Crystal  Space group  System  Functional  Result
FeCoNi2  P-3m1  -  r2SCAN meta-GGA  magnetization M 1.52 μ_B/atom
Ca2Y3S6  C2/m, no. 12  Ca_Y (q = 0) defect (site 1 of 2), 33-atom cell, from the pure elements  MACE-MPA-0 (machine-learned potential)  defect formation enthalpy ΔHf -0.22 eV
Fe3Ir  Fm-3m  -  PBEsol+DMFT  largest long-lived d-shell local moment in the paramagnetic state 2.428 Bohr magnetons; instantaneous d-shell moment (maximum over sites) 2.703 Bohr magnetons
L12 MnPt3  -  Ni_Mn defect, 1 in 8  DFT (PBEsol)  lattice parameter a 3.866 angstrom; doped-site bond distance d_avg, averaged over the 12 nearest neighbours 2.723 angstrom; per-atom volume change ΔV/V0 -0.448 %
YCd2BiO6  R3  -  DFT-LDA  theoretical largest eigenvalue gap in the neighborhood of the Fermi level 1.584 eV; theoretical HOMO-LUMO gap 0.982 eV
Ge2C(100)  I-4m2, no. 119  3.5 Å film  r2SCAN meta-GGA  density of states N(E) averaged over approximately EF ± 0.2 eV 0.315 states/eV per atom
InAgAs2  P-1, no. 2  -  DFT (PBEsol)  volume per atom 21.7 A^3/atom
Cd2Hg3S3Se2(010)  Imm2, no. 44  8.5 Å film  DFT (PBEsol)  electron affinity χ 4.67 eV
Fe4Rh5Cu  P4/mmm, no. 123  -  PET-OMat-S (machine-learned potential)  formation energy -0.03 eV per atom
MgCd5Te6  R3, no. 146  Te_i (q = 0) defect, 24-atom cell  DFT-LDA  theoretical HOMO-LUMO gap 0.067 eV
Mg5YPt  Cmcm, no. 63  -  AM05  density of states N(E) averaged over approximately EF ± 0.4 eV 0.486 states/eV per atom
Pd9CuSn2  P4/mmm, no. 123  Ni_Pd defect (site 1 of 4), 1 in 18  DFT (PBEsol)  substitution energy E_sub 0.28 eV